Computed values

When a surface Ir atom (bonded to 9 Ir, and to C of the adsorbate; 0.2 Å above the adsorbate-free surface's top heavy atom) beside intact adsorbed Mo(CO)6 on bare Ir(111) (coverage 0.98 per nm²) is calculated with PBEsol ΔSCF on r2SCAN+rVV10 geometries (remark: its lab check passed, but had no case like this; at best metastable, as a reacted form is lower), the core-level Ir 4f7/2 binding energy (from the Fermi level, calibrated to one measured line) is 60.74 eV and the core-level Ir 4f7/2 binding-energy shift (relative to the substrate's own line) is -0.07 eV.